- ordered Ge0.5Si0.5O2 (C2): DFT-PBE (remark: doubtful) hole effective mass (harmonic mean over directions) 2.766 m_0